First-principles data

additional H atom in a-Ti$_{35}$Al$_{15}$N$_{50}$, in one cell, at the highest saddle of the easiest endless path, with nearby atoms Ti 1.73, Ti 1.84, N 2.23 Å away by DFT-r2SCAN (remark: a learned potential made the glass) -> imaginary vibrational frequency of H in the fixed host (lowest of three modes) 459 cm⁻¹, median of the three hydrogen vibration frequencies in the frozen-host approximation 1224 cm^-1, hydrogen vibrational wavenumber in the fixed host (highest of three modes) 1731 cm^-1
an extra H atom in amorphous WN, in one cell, at the highest saddle of the easiest endless path, with nearby atoms W 1.76, W 1.79, W 1.84, N 2.00 Å away by DFT-r2SCAN (remark: a learned potential made the glass) -> imaginary vibrational frequency of H in the fixed host (lowest of three modes) 692 cm⁻¹, median of the three hydrogen vibration frequencies in the frozen-host approximation 1581 cm^-1, hydrogen vibrational wavenumber in the fixed host (highest of three modes) 1994 cm^-1
additional H atom in a-W$_{2}$N, in one cell, at the highest saddle of the easiest endless path, with nearby atoms W 1.88, W 1.91, W 2.01, W 2.36 Å away by DFT-r2SCAN (remark: a learned potential made the glass) -> imaginary vibrational frequency of H in the fixed host (lowest of three modes) 708 cm⁻¹, median of the three hydrogen vibration frequencies in the frozen-host approximation 1157 cm^-1, hydrogen vibrational wavenumber in the fixed host (highest of three modes) 1566 cm^-1
additional H atom in a-WSi$_{2}$, in one cell, at the highest saddle of the easiest endless path, with nearby atoms Si 1.74, W 1.81, W 2.24 Å away by DFT-r2SCAN (remark: a learned potential made the glass) -> imaginary vibrational frequency of H in the fixed host (lowest of three modes) 739 cm⁻¹, median of the three hydrogen vibration frequencies in the frozen-host approximation 974 cm^-1, hydrogen vibrational wavenumber in the fixed host (highest of three modes) 1508 cm^-1
additional H atom in a-Ir$_{45}$Ta$_{55}$, in one cell, at the highest saddle of the easiest endless path, with nearby atoms Ir 1.68, Ta 1.88, Ta 1.91 Å away by DFT-r2SCAN (remark: a learned potential made the glass) -> imaginary vibrational frequency of H in the fixed host (lowest of three modes) 621 cm⁻¹, median of the three hydrogen vibration frequencies in the frozen-host approximation 1550 cm^-1, hydrogen vibrational wavenumber in the fixed host (highest of three modes) 1799 cm^-1
additional H atom in a-Ta$_{4}$N$_{5}$, in one cell, at the highest saddle of the easiest endless path, with nearby atoms N 1.35, Ta 1.91, Ta 2.03 Å away by DFT-r2SCAN (remark: a learned potential made the glass) -> imaginary vibrational frequency of H in the fixed host (lowest of three modes) 1186 cm⁻¹, median of the three hydrogen vibration frequencies in the frozen-host approximation 1040 cm^-1, hydrogen vibrational wavenumber in the fixed host (highest of three modes) 1603 cm^-1
additional H atom in a-TiSi, in one cell, at the highest saddle of the easiest endless path, with nearby atoms Si 1.72, Ti 1.78, Ti 1.80 Å away by DFT-r2SCAN (remark: a learned potential made the glass) -> imaginary vibrational frequency of H in the fixed host (lowest of three modes) 701 cm⁻¹, median of the three hydrogen vibration frequencies in the frozen-host approximation 1139 cm^-1, hydrogen vibrational wavenumber in the fixed host (highest of three modes) 1719 cm^-1
an extra H atom in amorphous Ta50N32O18, in one cell, at the highest saddle of the easiest endless path, with nearby atoms Ta 1.86, Ta 1.93, Ta 1.96 Å away by DFT-r2SCAN (remark: a learned potential made the glass) -> imaginary vibrational frequency of H in the fixed host (lowest of three modes) 449 cm⁻¹, median of the three hydrogen vibration frequencies in the frozen-host approximation 1276 cm^-1, hydrogen vibrational wavenumber in the fixed host (highest of three modes) 1791 cm^-1
additional H atom in a-Ni$_{50}$Zr$_{50}$, in one cell, at the highest saddle of the easiest endless path, with nearby atoms Ni 1.57, Zr 2.03, Zr 2.10 Å away by DFT-r2SCAN (remark: a learned potential made the glass) -> imaginary vibrational frequency of H in the fixed host (lowest of three modes) 629 cm⁻¹, median of the three hydrogen vibration frequencies in the frozen-host approximation 1139 cm^-1, hydrogen vibrational wavenumber in the fixed host (highest of three modes) 1594 cm^-1